Computed values

compound; symmetry; case; functional; result
Ru₃Ir₇; C2/m; 99Ru Mössbauer parameters; r2SCAN; average isomer shift relative to Ru metal -0.17 mm/s
K₃VTe₂Se₂; Fmm2; -; r2SCAN+rVV10; electron effective mass 1.30 m₀
Mg3Al4; R-3m; -; r2SCAN; "shortest Al–Al bond length 2.69 Å; minimum magnesium–aluminum bond distance d_min 2.79 Å"
VO₂F (vanadium dioxyfluoride); Cc; -; r2SCAN shifted to the HSE06 gap; "index of refraction at 25° to the a-axis for a wavelength of 589 nm 2.21; b-axis refractive index at 589 nm 2.22; refractive index at 25° from [001] at a wavelength of 589 nm 2.38"
La₃NiIr₂Sn₃; P6̄2m; -; r2SCAN; product of resistivity and electron mean free path along the least favourable axis 36.6 ×10⁻¹⁶ Ω m²
Ba₄Ta₃VO₁₂; Im3̄m; -; r2SCAN+U; "volume-normalized absorption cross section of a small nanosphere in water (400–700 nm) 14 μm²/μm³; volume-normalized absorption cross section of a small nanosphere in water (700–1350 nm) 3.0 μm²/μm³"
Rb₃AgPu₂S₆; C2/m; -; r2SCAN+rVV10; volume 27 Å³/atom
FeNi₆Zn₂; P6̄2m; -; r2SCAN; "interband ε2 at 0.5 eV 63; interband ε2 at 0.75 eV 48; interband ε2 at 1 eV 43; interband ε2 at 1.25 eV 34; interband ε2 at 1.5 eV 27; interband ε2 at 2 eV 22"